Sc at the Σ5 symmetric tilt grain boundary on the (210) plane with [001] tilt axis in fcc Rh (substituting on the most compressed Rh site, one solute atom per 0.81 nm²) was studied in r2SCAN (remark: this method missed its lab check), where its segregation energy relative to a substitutional site in bulk Rh (negative = favorable segregation) equals -0.14 eV.